DFT results

## monoclinic Bi1 O3 Sc1 (P21/c, monoclinic)
DFT (r2SCAN) results
one-dimensional rms displacement of Bi atoms at 0 K: 0.033 Å
one-dimensional rms displacement of Sc atoms at 0 K: 0.042 Å
one-dimensional rms displacement of O atoms at 0 K: 0.059 Å

## Cs2MnO4 (Pnma)
r2SCAN+U results
one-dimensional rms displacement of Cs atoms at 0 K: 0.048 Å
one-dimensional rms displacement of Mn atoms at 0 K: 0.046 Å
one-dimensional rms displacement of O atoms at 0 K: 0.077 Å

## CaMn(BO3)2 (R-3)
r2SCAN+U results
one-dimensional rms displacement of Ca atoms at 0 K: 0.048 Å
one-dimensional rms displacement of Mn atoms at 0 K: 0.035 Å
one-dimensional rms displacement of B atoms at 0 K: 0.051 Å
one-dimensional rms displacement of O atoms at 0 K: 0.054 Å

## monoclinic N6 Si2 Sr5 (C2/c, monoclinic)
DFT (r2SCAN) results
one-dimensional rms displacement of Sr atoms at 0 K: 0.042 Å
one-dimensional rms displacement of Si atoms at 0 K: 0.042 Å
one-dimensional rms displacement of N atoms at 0 K: 0.059 Å

## Sr2BiInO6 (P21/c)
DFT (r2SCAN) results
one-dimensional rms displacement of Sr atoms at 0 K: 0.041 Å
one-dimensional rms displacement of Bi atoms at 0 K: 0.026 Å
one-dimensional rms displacement of In atoms at 0 K: 0.032 Å
one-dimensional rms displacement of O atoms at 0 K: 0.061 Å

## quadruple perovskite SrCu3Ru4O12
DFT (r2SCAN) results
one-dimensional rms displacement of Sr atoms at 0 K: 0.037 Å
one-dimensional rms displacement of Cu atoms at 0 K: 0.037 Å
one-dimensional rms displacement of Ru atoms at 0 K: 0.029 Å
one-dimensional rms displacement of O atoms at 0 K: 0.053 Å

## monoclinic As1 Sb1 Sn1 Zn1 (Cc, monoclinic)
r2SCAN+rVV10 results
one-dimensional rms displacement of Zn atoms at 0 K: 0.049 Å
one-dimensional rms displacement of Sn atoms at 0 K: 0.040 Å
one-dimensional rms displacement of Sb atoms at 0 K: 0.039 Å
one-dimensional rms displacement of As atoms at 0 K: 0.043 Å

## tetragonal F6 Ge1 Li2 (P42/mnm, tetragonal)
DFT (r2SCAN) results
one-dimensional rms displacement of Li atoms at 0 K: 0.089 Å
one-dimensional rms displacement of Ge atoms at 0 K: 0.037 Å
one-dimensional rms displacement of F atoms at 0 K: 0.061 Å

## BaGa2Te4 (Cccm)
r2SCAN+rVV10 results
one-dimensional rms displacement of Ba atoms at 0 K: 0.044 Å
one-dimensional rms displacement of Ga atoms at 0 K: 0.047 Å
one-dimensional rms displacement of Te atoms at 0 K: 0.042 Å

## rhombohedral F6 Ni1 Zn1 (R-3, rhombohedral)
r2SCAN+U results
one-dimensional rms displacement of Zn atoms at 0 K: 0.042 Å
one-dimensional rms displacement of Ni atoms at 0 K: 0.036 Å
one-dimensional rms displacement of F atoms at 0 K: 0.061 Å

## MgAl2O4 spinel (Fd-3m, cubic)
DFT (r2SCAN) results
one-dimensional rms displacement of Mg atoms at 0 K: 0.046 Å
one-dimensional rms displacement of Al atoms at 0 K: 0.042 Å
one-dimensional rms displacement of O atoms at 0 K: 0.049 Å

## monoclinic C6 Co1 N6 Na1 Rb2 (P21/c, monoclinic)
DFT (r2SCAN) results
one-dimensional rms displacement of Rb atoms at 0 K: 0.061 Å
one-dimensional rms displacement of Na atoms at 0 K: 0.070 Å
one-dimensional rms displacement of Co atoms at 0 K: 0.046 Å
one-dimensional rms displacement of C atoms at 0 K: 0.069 Å
one-dimensional rms displacement of N atoms at 0 K: 0.085 Å

## Cr2HfS4 (C2/m)
DFT (r2SCAN) results
one-dimensional rms displacement of Cr atoms at 0 K: 0.044 Å
one-dimensional rms displacement of Hf atoms at 0 K: 0.032 Å
one-dimensional rms displacement of S atoms at 0 K: 0.050 Å

## triclinic Cu1 Mn1 O3 (P-1, triclinic)
r2SCAN+U results
one-dimensional rms displacement of Cu atoms at 0 K: 0.040 Å
one-dimensional rms displacement of Mn atoms at 0 K: 0.034 Å
one-dimensional rms displacement of O atoms at 0 K: 0.052 Å

## monoclinic Gd1 Nb1 O4 (P2/c, monoclinic)
DFT (r2SCAN) results
one-dimensional rms displacement of Gd atoms at 0 K: 0.030 Å
one-dimensional rms displacement of Nb atoms at 0 K: 0.032 Å
one-dimensional rms displacement of O atoms at 0 K: 0.055 Å

## monoclinic Mn1 O6 Si2 Sr1 (C2/c, monoclinic)
r2SCAN+U results
one-dimensional rms displacement of Sr atoms at 0 K: 0.041 Å
one-dimensional rms displacement of Mn atoms at 0 K: 0.043 Å
one-dimensional rms displacement of Si atoms at 0 K: 0.041 Å
one-dimensional rms displacement of O atoms at 0 K: 0.056 Å